With HISS, we obtain for interstitial oxygen near the interface between amorphous ZrO<sub>2</sub> and the underlying amorphous Al<sub>2</sub>O<sub>3</sub> (2.6 Å into amorphous Al<sub>2</sub>O<sub>3</sub> from interface 2, bonded to 2 Al + 1 O at charge +2 and to 3 Al at charge -2, E<sub>F</sub> at the VBM of amorphous ZrO<sub>2</sub>, relative to O<sub>2</sub> molecules) (remark: one site in one model; the defect moves or rebonds away from this site; its depth differs with its charge; not checked against measurements) a formation energy of the -1 charge state of 3.84 eV.
Calculations on interstitial Cl in amorphous In-Ga-Zn oxide (In:Ga:Zn = 3:2:1) (at a site where it rests at charge -1 as a chloride ion, with Cl bonded to In at 2.48 Å, In at 2.60 Å, In at 2.77 Å, Fermi level at the conduction band minimum, against ½Cl2) with DD-PBE0 (remark: a learned potential made the glass; not checked against measurements; one site in one model) yield an energy required to form the defect in charge state -1 of -0.89 eV.
With RPBE//rev-vdW-DF2, we obtain for surface-bound Mo(CO)5 on silicon-terminated Mo5Si3(110) (remark: the same calculation in rev-vdW-DF2 missed its lab check; a ligand is bound by another atom than usual) a reaction energy to form it from solid molybdenum and gaseous CH<sub>4</sub>, H<sub>2</sub>O and H<sub>2</sub> of 9.21 eV.
Calculations on Hf(NH2)CpCl adsorbed on Hf/N-terminated HfN(100) with rev-vdW-DF2 (remark: this method missed its lab check) yield a formation energy referenced to solid Hf and gas-phase CH<sub>4</sub>, HCl, NH<sub>3</sub> and H<sub>2</sub> of 0.23 eV.